MgCo<sub>2</sub> intermetallic [P6<sub>3</sub>/mmc], spin-polarized, FM / WC (remark: doubtful: it includes the strain energy of another functional's geometry) / formation energy 0.0 eV per atom
A15 V<sub>3</sub>Sn [Pm-3n] / SevenNet-0 (machine-learned potential) / formation energy -0.1 eV per atom [experiment: formation enthalpy = -66.9 kJ/mol (cubic, 298 K)]